{"compound": "TiO(SeO3)", "space_group": "P2_12_12_1, orthorhombic", "method": "r2SCAN", "high-frequency relative permittivity": 4.67}